Simulation summary

Crystal & Space group & System & Method & Remark & A$_{iso}$(¹³⁹La) [MHz] & Anisotropic HF constant b of ¹³⁹La (defined by A∥ = a + 2b) [MHz] \\
\hline
hexagonal La2O3 & P-3m1 & Y on La's site, charge -1, spin 1/2, about Cs symmetry, nucleus: La with 7 O at 2.31 to 2.76 Å, 3.95 Å from the atom with the most spin, mean of 2 alike & HSE06 hybrid DFT & hardly checked against measurements for such a metal; the defect's images may have set the spin's place; the orbital term is left out, and may be large; the isotropic part lacks core polarization & 15.6 & 0.32 \\